At the optB86b-vdW level, BiO4N (P-1) shows a magnetic moment per atom of 0.00 μ_B/atom.

At the r2SCAN+U+rVV10 level, a (111)-oriented CuO4 surface (Pnnm) shows a surface energy γ of 0.56 J m-2.

At the r2SCANh level, Sn15PdZn16O48 (R3) shows a magnetic moment per atom of 0.00 μ_B/atom.

According to r2SCAN, Ca5Si2O10 (P21/c) has an EST(h⁺) of 1.53 eV, a STH level depth of 2.97 eV and a depth of the self-trapped hole level on O of 2.97 eV.

According to r2SCAN, Li4CaMg2Ge2N6 (P-1) has an atomic volume of 11.2 A^3/atom.

According to r2SCAN, SnTa15GeC14 (P-3m1) has a Wulff shape elongation of 1, a flatness of the Wulff construction of 28.43, a surface area fraction of the dominant form on the equilibrium crystal shape of 94 % and a sphericity Ψ of the equilibrium particle shape of 0.24.

At the r2SCAN level, a (32-1)-oriented In2Au15Cu2Nb surface (C2/m) shows a ΔE_ads of undissociated H2 at the r²SCAN level of -0.56 eV.

According to r2SCAN+rVV10, NbKSe2 (R3m) has a formation enthalpy of -1.20 eV/atom.